Computed values

- Pca21-phase ZrO₂ with strontium on 3.12% of its cation sites, 1.56% of its O sites vacant to compensate and a further 3.12% vacant without compensation, stress-free, one quasi-random Zr31SrO61 cell, uniform polarization reversal with oxygen crossing the cation planes, through Pbcm: DFT (LDA) (remark: not checked against measurements) switching barrier 117.0 meV per formula unit, energy of the reversed state relative to the start, with the dopants left in place 11.3 meV per formula unit, spontaneous polarization (half the charge switched along c) 64.2 μC/cm²
- single Sn-for-Mo substitution 2.3 Å deep in the Mo/Si-terminated (110) slab of tetragonal MoSi₂: r2SCAN+rVV10 on rescaled rev-vdW-DF2 geometries (remark: the same calculation in rev-vdW-DF2 missed its lab check on pure metals) substitution energy (Sn taken from solid α-Sn, Mo returned to solid Mo) 5.10 eV, segregation energy (from the like site 4.6 Å deep, negative if this site is favored) -0.98 eV
- pristine Pt(111), band of the symmetric Mo-Cl stretch of Cl bonded to Mo (one mode per cell) at the reacting site after the step MoO2Cl2 → MoOCl2* + O*, 1.1 nm² cell: DFT-PBEsol (remark: not checked against measurements; the product may have lower forms) infrared intensity (per cell, field normal to the surface) 15 km/mol
- MgO in No. 225, F–B complex (F_O–B_Mg), charge -1, C1 but nearly Cs symmetry: PBEsol at r2SCAN's lattice bond length B-O (at the defect) 1.426 Å, mean distance from F to 2 Mg neighbours (for the defect's F) 1.907 Å
- (011̄2) surface of α-AlF₃ at its hexacoordinate site, ligand transfer F* + AlH(CH3)2 → H* + AlF(CH3)2, which hands H to a top Al atom (originally bonded to 6 F), 1.92 nm² cell: r2SCAN+rVV10 length of the new H-Al bond in the product 1.57 Å
- amorphous indium-gallium oxide (2:1 In:Ga), O atom (bonded to 3 In and 1 Ga at 1.85 to 2.54 Å), defect-free, quenched sample 7: r2SCAN with semicore states (remark: such values missed their lab check; a learned potential made the glass) quadrupole coupling C_Q of ¹⁷O 3.55 MHz
- cyclo[CH(SiI₃)CHCHCHCH]_ads → cyclo[CH(SiI₂)CHCHCHCH]_ads + I_ads at the Co/Si-terminated CoSi₂(110) surface: rev-vdW-DF2 (remark: not checked against measurements) reaction energy (each species adsorbed separately) -1.48 eV
- amorphous mixed oxide of indium, gallium and zinc in the atomic proportions 2:3:1, Ga atom (bonded to 4 O; 3.90 Å from the defect) (the higher in coupling of 2 such) at an O vacancy (charge 0; the missing O was bonded to 1 In and 2 Ga; nearest metals Ga at 1.7 Å, Ga at 1.8 Å, In at 2.6 Å, In at 3.2 Å and Zn at 3.5 Å): HSE06 on r2SCAN geometries (remark: such values missed their lab check; a learned potential made the glass) quadrupole coupling C_Q of ⁷¹Ga 13.9 MHz
- Al(CH3CH(CH2)CH3)2 adsorbed on Al/Cu-terminated θ-CuAl2(101): rev-vdW-DF2 (remark: this method missed its lab check) formation energy (against Al(s), CH4(g) and H2(g)) 4.04 eV
- wurtzite CdSe in P63mc, Nb on Cd's site: r2SCAN+rVV10 distance from the Nb atom to its nearest neighbour, Se (charge +1) 2.56 Å, displacement of the Nb atom from the lattice site (charge +1) 0.04 Å
- amorphous mixed oxide of indium, gallium and zinc in the atomic proportions 3:2:1, Zn atom (bonded to 5 O at 1.91 to 2.22 Å), defect-free, quenched sample 5: LAK on r2SCAN geometries (remark: such values missed their lab check; a learned potential made the glass) quadrupole coupling C_Q of ⁶⁷Zn -14.2 MHz
- alpha-Al2O3 in R-3c, Ge on Al's site next to Mg on Al's site, in its lowest form at each charge: DFT-HSE06 (remark: the supercell may bias an open shell's anisotropy; it may have changed its form; not checked against measurements) transition level above the valence band top at -2% biaxial strain in the (001) plane (+1/0) 0.190 eV